formula; case; functional; remark; result
the gas-phase abstraction SiCl(CH3)3 + CH3 → SiCl(CH2)(CH3)2 + CH4; -; CCSD(T)//ωB97X-D3(BJ); the same calculation in ωB97M-V missed its lab check on activation energies; 298 K activation enthalpy for the doublet channel measured from the separated-reactant asymptote 52.6 kJ/mol
perovskite SrZrO₃:Y,Nb (1 Y_Zr + 1 Nb_Zr per 8 f.u.); lowest-energy config. found, stress = 0, SG P1̄, pseudocubic a ≤ b ≤ c; DFT (LDA); not checked against measurements; "lattice parameter a 4.051 angstrom; unit-cell edge length b 4.063 angstrom; c-axis length 4.067 angstrom; unit-cell volume per formula unit (V/Z) 66.94 Å3; mean interoctahedral B–X–B bond angle 153.6 degrees; maximum angular distortion of the unit cell from 90° 0.7 degrees"